Calculated properties

[DFT (r2SCAN)] half-Heusler HoPdBi, (100) facet, Pd-terminated, with HoBi beneath and, on the other side, HoBi-terminated, with Pd beneath: mean surface excess energy per unit area = 1.11 J/m2, half the trace of the mean surface stress tensor (tensile positive) = 0.7 N/m
[DFT (r2SCAN)] BaMg2InGa (I4mm, #107), (001) facet, terminated by half a layer of Ba, with Ga beneath and, on the other side, terminated by half a layer of Ba, with In beneath: mean surface excess energy per unit area = 0.87 J/m2, half the trace of the mean surface stress tensor (tensile positive) = 0.1 N/m
[DFT (r2SCAN)] clinopyroxene zinc metasilicate (C2/c, #15), (100) facet, terminated by half a layer of Zn, with 2 O beneath: mean surface excess energy per unit area = 0.98 J/m2, occupied surface-state level above the bulk VBM = 0.15 eV, energy of the lowest unoccupied surface state below the CBM = 0.21 eV, half the trace of the mean surface stress tensor (tensile positive) = -1.3 N/m
[DFT (r2SCAN)] Zn4B6O13 (I-43m), (110) surface, ending in half a plane of Zn over 2 O and, on the other side, ending in half a plane of Zn over 3 O: mean surface excess energy per unit area = 1.25 J/m2, occupied surface-state level above the bulk VBM = 0.72 eV, energy of the lowest unoccupied surface state below the CBM = 1.11 eV, half the trace of the mean surface stress tensor (tensile positive) = 0.7 N/m
[r2SCAN+rVV10] HgGa2Se2 (R-3m, #166), (0001) facet, Se-terminated, with Ga beneath and, on the other side, Hg-terminated, with Se beneath: mean surface excess energy per unit area = 0.16 J/m2, work of cleavage = 19.9 meV/Å^2, half the trace of the mean surface stress tensor (tensile positive) = 0.0 N/m
[DFT (r2SCAN)] ordered Hf0.5Ti0.5O2 (I-4m2, #119), (101) facet, O-terminated, with Hf beneath and, on the other side, O-terminated, with Ti beneath: mean surface excess energy per unit area = 0.83 J/m2, half the trace of the mean surface stress tensor (tensile positive) = 1.2 N/m
[DFT (r2SCAN)] NdP5 (P21/m, #11), (010) facet, P-terminated, with P, P and P beneath and, on the other side, NdP-terminated, with P beneath: mean surface excess energy per unit area = 0.91 J/m2, energy of the lowest unoccupied surface state below the CBM = 0.12 eV, half the trace of the mean surface stress tensor (tensile positive) = 1.3 N/m
[r2SCAN+rVV10] C4H10N2O10Zn (C2/c, #15), (001) facet, terminated by 2 O, with O, N and Zn beneath and, on the other side, H-terminated, with O and H beneath: mean surface excess energy per unit area = 0.35 J/m2, occupied surface-state level above the bulk VBM = 0.50 eV, half the trace of the mean surface stress tensor (tensile positive) = 0.2 N/m
[DFT (r2SCAN)] CaPd2Al3 (P6/mmm), (11-20) surface, ending in half a plane of Al over Al and, on the other side, ending in half a plane of Al over Ca3Pd2Al: mean surface excess energy per unit area = 1.37 J/m2, half the trace of the mean surface stress tensor (tensile positive) = 1.2 N/m
[DFT (r2SCAN)] TiW (Amm2, #38), (011) facet, Ti-terminated, with Ti and 2 W beneath and, on the other side, TiW-terminated, with W beneath: mean surface excess energy per unit area = 2.74 J/m2, half the trace of the mean surface stress tensor (tensile positive) = 2.5 N/m
[DFT (r2SCAN)] Zr3Cu4Ge2 (P-62m, #189), (0001) facet, Zr3Cu-terminated, with Cu3Ge2 beneath and, on the other side, Cu3Ge2-terminated, with Zr3Cu beneath: mean surface excess energy per unit area = 2.24 J/m2, half the trace of the mean surface stress tensor (tensile positive) = 1.5 N/m
[DFT (r2SCAN)] spinel MnSc2S4, (100) facet, terminated by half a layer of Mn, with Sc2S4 beneath: mean surface excess energy per unit area = 0.62 J/m2, occupied surface-state level above the bulk VBM = 0.19 eV, half the trace of the mean surface stress tensor (tensile positive) = 1.3 N/m
[DFT (r2SCAN)] BaAl2O4 (P212121), (101) surface, ending in Ba4O4 over O and, on the other side, ending in O over 2 Al: mean surface excess energy per unit area = 1.33 J/m2, occupied surface-state level above the bulk VBM = 0.75 eV, half the trace of the mean surface stress tensor (tensile positive) = 0.2 N/m
[DFT (r2SCAN)] Sr3Pt4Al4 (I-43m, #217), (110) facet, terminated by 2 Sr, with Pt beneath and, on the other side, Pt-terminated, with Al beneath: mean surface excess energy per unit area = 1.14 J/m2, half the trace of the mean surface stress tensor (tensile positive) = 0.5 N/m
[DFT (r2SCAN)] Ta3Co5B2 (P4/mbm, #127), (001) facet, terminated by 5 Co, with Ta3B2 beneath and, on the other side, Ta3B2-terminated, with 5 Co beneath: mean surface excess energy per unit area = 3.46 J/m2, half the trace of the mean surface stress tensor (tensile positive) = 3.8 N/m
[DFT (r2SCAN)] Hf3SiO8 (I-42m), (101) surface, ending in O over Hf and O: mean surface excess energy per unit area = 1.69 J/m2, occupied surface-state level above the bulk VBM = 0.18 eV, energy of the lowest unoccupied surface state below the CBM = 0.52 eV, half the trace of the mean surface stress tensor (tensile positive) = 3.0 N/m
[DFT (r2SCAN)] Gd2V2O7 (Fd-3m), (111) surface, ending in 3 O over GdV3 and, on the other side, ending in 3 O over O: mean surface excess energy per unit area = 0.83 J/m2, half the trace of the mean surface stress tensor (tensile positive) = 2.0 N/m
[DFT (r2SCAN)] Ir4Ge5 (P-4c2, #116), (104) facet, Ge-terminated, with Ge and Ge beneath and, on the other side, Ge-terminated, with 2 Ge beneath: mean surface excess energy per unit area = 1.51 J/m2, half the trace of the mean surface stress tensor (tensile positive) = 0.7 N/m
[DFT (r2SCAN)] TiW4B6 (Cmmm, #65), (001) facet, W2B4-terminated, with TiW2B2 beneath and, on the other side, TiW2B2-terminated, with W2B4 beneath: mean surface excess energy per unit area = 3.89 J/m2, half the trace of the mean surface stress tensor (tensile positive) = 3.2 N/m
[DFT (r2SCAN)] VCr2Ga (Ama2), (011) surface, ending in Cr over Cr2Ga and, on the other side, ending in VCrGa over V: mean surface excess energy per unit area = 1.99 J/m2, half the trace of the mean surface stress tensor (tensile positive) = 1.2 N/m
[DFT (r2SCAN)] Hf5Si3N (P63/mcm, #193), (0001) facet, terminated by 2 Hf (out of Hf2N), with Hf3Si3 beneath and, on the other side, terminated by N (out of Hf2N), with Hf3Si3 beneath: mean surface excess energy per unit area = 2.25 J/m2, half the trace of the mean surface stress tensor (tensile positive) = 1.5 N/m
[r2SCAN+rVV10] AgZnGaTe3 (Cm, #8), (20-1) facet, Ag-terminated, with Te beneath and, on the other side, Te-terminated, with Zn beneath: mean surface excess energy per unit area = 0.50 J/m2, half the trace of the mean surface stress tensor (tensile positive) = 0.1 N/m
[DFT (r2SCAN)] DyCuPb (P63mc), (10-12) surface, ending in Cu over Pb and, on the other side, ending in Pb over Dy2Cu: mean surface excess energy per unit area = 1.13 J/m2, half the trace of the mean surface stress tensor (tensile positive) = 1.1 N/m
[DFT (r2SCAN)] Cr3PtN (P-4m2), (001) surface, ending in CrPt over Cr and, on the other side, ending in Cr over N: mean surface excess energy per unit area = 1.89 J/m2, half the trace of the mean surface stress tensor (tensile positive) = 1.2 N/m